When the reaction Cl* + H* → HCl(g) (recombinative desorption) at two bonded surface atoms (Si-Cl and Si-H) on H-covered Si(110) surface, apart from the reacting sites (1.25 nm² cell) is calculated with HSE06-D3(BJ)//r2SCAN+rVV10 (remark: not checked against measurements), the reaction energy to the separated products is 3.06 eV, the reaction energy, final state = products on the surface before desorption is 2.72 eV and the E_des (product) is 0.33 eV.

When gaseous NbF4(NHMe) (name: tetrafluoro(methylamido)niobium) is calculated with ωB97X-D3(BJ), the shortest center-to-ligand Nb-F distance is 1.861 Å, the longest Nb–F distance from the central atom to a ligand is 1.878 Å, the distance between the niobium and nitrogen atoms is 1.928 Å, the smallest F–Nb–F bond angle is 91 °, the ∠(F–Nb–F)_max is 174 ° and the smallest fluorine–niobium–nitrogen angle is 86 °.